Compound; Symmetry; System; Theory; Result
NbSeCl; P-3m1; -; vdW-DF-cx; cell volume per atom 20.4 Å^3/atom
orthorhombic LaScTeSe2; #62; -; r²SCAN; ΔHf -1.98 eV atom⁻¹
rhombohedral PdRuF6; #148; -; r²SCAN; "density 5.09 g/cc; energy relative to the most stable decomposition products -50 meV atom⁻¹; atomisation energy per atom 3.74 eV atom⁻¹"
Tm4Nb2O11; P-1; -; PBE; ΔHf -3.27 eV atom⁻¹
rhombohedral Tl2Ba2Se3; #166; -; r²SCAN+rVV10; energy relative to the most stable decomposition products 19 meV atom⁻¹
trigonal LuYF6; #147; -; r²SCAN; cell volume per atom 13.0 Å^3/atom
cubic Fe4Pt9Au3; #221; -; r²SCAN; cell volume per atom 15.1 Å^3/atom
orthorhombic LiSn2N3; #36; -; r²SCAN; net magnetization 0.00 μ_B/atom
rhombohedral K4BaS3; #166; -; r²SCAN; net magnetization 0.00 μ_B/atom
rhombohedral Mg3TeO6; #148; -; r²SCAN; ΔHf -2.34 eV atom⁻¹
hexagonal Mg3CuAu2Al3; #189; -; r²SCAN; cell volume per atom 16.9 Å^3/atom
rhombohedral TlCoMn3O8; #160; -; r²SCAN+rVV10; B0 65 GPa
TbAuSn; P63mc; -; r²SCAN; "shear elastic modulus 48 GPa; elastic modulus (E) 121 GPa"
tetragonal MgMn2P2; #139; -; r²SCAN; "density 4.82 g/cc; energy relative to the most stable decomposition products 126 meV atom⁻¹; atomisation energy per atom 3.51 eV atom⁻¹; electronic density of states at the Fermi level N(EF) 0.30 per eV per atom"
tetragonal Cu2CrSe4; #121; -; PBE; net magnetization 0.00 μ_B/atom
trigonal Rb2MoF6; #164; element: Mo; r²SCAN+U+V (U and V by linear response); largest magnetic moment on any atom calculated with r2SCAN+U+V 1.09 μ_B